{"formula": "W(NtBu)2(NMe2)2 adsorbed on bare GaAs(110)", "case": "coverage 0.55 per nm², intact", "xc": "rev-vdW-DF2//r2SCAN+rVV10", "remark": "the same calculation in r2SCAN+rVV10 missed its lab check", "adsorption energy (negative if bound) [eV]": -1.12}
{"formula": "NbCl5 adsorbed on H-terminated Si(111), with one H on each top Si atom", "case": "molecular adsorption, coverage 0.87 nm⁻²", "xc": "HSE06-D3//r2SCAN+rVV10", "remark": "not checked against measurements", "adsorption energy (negative if bound) [eV]": -0.63}
{"formula": "WCl5 on Si-terminated tetragonal WSi2(112) with 5.6 preadsorbed I atoms per nm²", "case": "lateral cell area: 1.24 nm²", "xc": "optB88-vdW//rev-vdW-DF2", "remark": "the same calculation in rev-vdW-DF2 missed its lab check on clean surfaces; the surface itself rearranges; the layer rearranges into a higher form than its reference, and a lower one may exist; the layer has a lower arrangement that the search missed; may include a further rebuilding of the surface", "adsorption energy (negative if bound) [eV]": -0.68}
{"formula": "hydroxylated monoclinic ZrO2(001) (7.5 bridging OH per nm²) with adsorbed WF6", "case": "molecular adsorption, coverage 0.93 nm⁻²", "xc": "rev-vdW-DF2//r2SCAN+rVV10", "remark": "not checked against measurements; at best metastable, as a reacted form is lower in r2SCAN+rVV10", "adsorption energy (negative if bound) [eV]": -1.09}
{"formula": "AlI3 adsorbed on Al/Ni-terminated NiAl(110) precovered with 3.0 (EtCp) per nm²", "case": "1.64 nm² cell", "xc": "rev-vdW-DF2", "remark": "this method missed its lab check on clean surfaces; an adsorbed state may be short-lived; it may split as it lands", "adsorption energy (negative if bound) [eV]": -1.66}
{"formula": "HfCp2Cl2 adsorbed on Si-terminated HfSi(210) (axes b < c < a)", "xc": "rev-vdW-DF2", "remark": "this method missed its lab check", "adsorption energy (negative if bound) [eV]": -1.95, "formation energy (against Hf(s), CH4(g), HCl(g) and H2(g)) [eV]": 4.77}
{"formula": "Ir(acac)(CO)2 adsorbed on Ir(111) precovered with 7.4 O per nm²", "case": "1.61 nm² cell, acac: acetylacetonate", "xc": "optB88-vdW//rev-vdW-DF2", "remark": "the same calculation in rev-vdW-DF2 missed its lab check on clean surfaces", "adsorption energy (negative if bound) [eV]": -1.87, "change in adsorption energy from the clean surface (positive if weaker) [eV]": 1.13}
{"formula": "aniline adsorbed on GaN(0001), with H on three in four of the top Ga atoms", "case": "coverage 0.95 per nm², intact", "xc": "rev-vdW-DF2//r2SCAN+rVV10", "remark": "not checked against measurements; the slab has an unscreened polarization field; a bond of the surface opens", "adsorption energy (negative if bound) [eV]": -1.65}
{"formula": "SiH2Cl2/monoclinic WO3(001) adsorption system, bare surface", "case": "molecular adsorption, coverage 0.92 nm⁻²", "xc": "RPBE-D3//r2SCAN+rVV10", "remark": "not checked against measurements; at best metastable, as a reacted form is lower in r2SCAN+rVV10", "adsorption energy (negative if bound) [eV]": -0.49}
{"formula": "SiHCl3 adsorbate on the Si-terminated (011) surface of IrSi (axis setting b < a < c) precovered with 7.6 Cl atoms per nm²", "case": "lateral cell area: 1.57 nm²", "xc": "r2SCAN+rVV10//rev-vdW-DF2", "remark": "the same calculation in rev-vdW-DF2 missed its lab check on clean surfaces", "adsorption energy (negative if bound) [eV]": -0.32, "change in adsorption energy from the clean surface (positive if weaker) [eV]": 0.22}
{"formula": "HCOOH/chlorinated m-HfO2(-111) with 2.3 terminal + 6.9 bridging Cl nm⁻²", "case": "molecular adsorption, coverage 0.76 nm⁻²", "xc": "r2SCAN+rVV10", "remark": "not checked against measurements", "adsorption energy (negative if bound) [eV]": -0.51}
{"formula": "Si2H6 on Si-terminated TaSi2(10-12) with 11.8 preadsorbed Si atoms per nm²", "case": "lateral cell area: 1.53 nm²", "xc": "r2SCAN+rVV10//rev-vdW-DF2", "remark": "the same calculation in rev-vdW-DF2 missed its lab check on clean surfaces", "adsorption energy (negative if bound) [eV]": -0.46}
{"formula": "RuCp2 adsorbed on fluorinated α-Al2O3(0001), with 5.1 terminal F and 5.1 bridging F per nm²", "case": "molecular adsorption, coverage 0.73 nm⁻²", "xc": "HSE06-D3//r2SCAN+rVV10", "remark": "not checked against measurements; a bond of the surface opens", "adsorption energy (negative if bound) [eV]": -1.14}
{"formula": "WF6 adsorbed on Cl-terminated Ge(111), with one Cl on each top Ge atom", "case": "molecular adsorption, coverage 0.80 nm⁻²", "xc": "HSE06-D3//r2SCAN+rVV10", "remark": "not checked against measurements", "adsorption energy (negative if bound) [eV]": -0.25}
{"formula": "F* on Ru(0001) with 11.8 pre-adsorbed F* per nm²", "case": "lateral cell area: 1.02 nm²", "xc": "rev-vdW-DF2", "remark": "this method missed its lab check on clean surfaces", "adsorption energy (negative if bound) [eV]": -3.36, "change in adsorption energy from the clean surface (positive if weaker) [eV]": 0.92}
{"formula": "atomic F adsorbed on Al-terminated D023-ZrAl3(110)", "xc": "optB88-vdW//rev-vdW-DF2", "remark": "the same calculation in rev-vdW-DF2 missed its lab check", "adsorption energy (negative if bound) [eV]": -5.78, "formation energy (against HF(g) and H2(g)) [eV]": -1.98}
{"formula": "Hf(OtBu)4 adsorbed on Si0.5Ge0.5(100)-(2×1), with one H on each dimer atom", "case": "coverage 0.41 per nm², intact", "xc": "rev-vdW-DF2//r2SCAN+rVV10", "remark": "not checked against measurements; one random arrangement of the alloy", "adsorption energy (negative if bound) [eV]": -0.63}
{"formula": "SiH3(NMe2) adsorbed on bare WC(0001), ending in W", "case": "molecular adsorption, coverage 1.14 nm⁻²", "xc": "vdW-DF2", "remark": "the same calculation in r2SCAN+rVV10 missed its lab check", "adsorption energy (negative if bound) [eV]": -2.11}
{"formula": "atomic I adsorbed on Si-terminated CoSi2(111) precovered with 4.0 (Cp) per nm²", "case": "lateral cell area: 1.49 nm²", "xc": "RPBE//rev-vdW-DF2", "remark": "the same calculation in rev-vdW-DF2 missed its lab check on clean surfaces; the layer rearranges into a higher form than its reference, and a lower one may exist; the layer has a lower arrangement that the search missed", "adsorption energy (negative if bound) [eV]": -1.18}
{"formula": "SiH2I2 adsorbed on bare wurtzite ZnO(10-10)", "case": "coverage 0.75 per nm², intact", "xc": "HSE06-D3//r2SCAN+rVV10", "remark": "not checked against measurements; at best metastable, as a reacted form is lower in r2SCAN+rVV10", "adsorption energy (negative if bound) [eV]": -1.26}
{"formula": "CH2NH adsorbed on Al/Cu-terminated η2-CuAl(001) (axes b < c < a)", "xc": "r2SCAN+rVV10//rev-vdW-DF2", "remark": "the same calculation in rev-vdW-DF2 missed its lab check", "adsorption energy (negative if bound) [eV]": -2.20, "formation energy (against CH4(g), NH3(g) and H2(g)) [eV]": 0.48}
{"formula": "adsorbed N2O on Mo(110) with preadsorbed CH2CHCH2 at 2.7 per nm²", "case": "lateral cell area: 1.12 nm²", "xc": "optB88-vdW//rev-vdW-DF2", "remark": "the same calculation in rev-vdW-DF2 missed its lab check on clean surfaces; an adsorbed state may be short-lived; it may split as it lands", "adsorption energy (negative if bound) [eV]": -3.24}
{"formula": "C2H4 adsorbed on single-layer WS2 without a substrate", "case": "molecular adsorption, coverage 0.72 nm⁻²", "xc": "HSE06-D3//r2SCAN+rVV10", "remark": "not checked against measurements", "adsorption energy (negative if bound) [eV]": -0.29}
{"formula": "CH4 adsorbed on the AlCl-precovered (4.4 nm⁻²), Al/Co-terminated CoAl(110) surface", "case": "lateral cell area: 0.91 nm²", "xc": "r2SCAN+rVV10//rev-vdW-DF2", "remark": "the same calculation in rev-vdW-DF2 missed its lab check on clean surfaces; the program warned about an electronic state; the slab's lower magnetic state isn't used", "adsorption energy (negative if bound) [eV]": -0.24, "change in adsorption energy from the clean surface (positive if weaker) [eV]": -0.11}